First-principles data

1. oxygen vacancy with incorporated hydrogen near the interface between amorphous HfO<sub>2</sub> and the amorphous SiO<sub>2</sub> beneath it, distance from interface 1 into the amorphous HfO<sub>2</sub>: 5.5 Å: TASK (remark: one site in one model; shallow levels aren't counted; the passivant doesn't stay bonded at the defect) stable charge with the Fermi level at the VBM of amorphous HfO2 3 e, stable charge with the Fermi level at the CBM of amorphous HfO2 1 e
2. oxygen interstitial close to the amorphous HfO<sub>2</sub>/amorphous Al<sub>2</sub>O<sub>3</sub> interface, 0.1 Å into amorphous Al<sub>2</sub>O<sub>3</sub> from interface 2, bonded to 1 Al + 2 Hf + 1 O at charge 0 and to 1 Al + 2 Hf at charge -2: DFT-r2SCAN (remark: one site in one model; shallow levels aren't counted) stable charge with the Fermi level at the VBM of amorphous HfO2 0.00 e, stable charge with the Fermi level at the CBM of amorphous HfO2 -2 e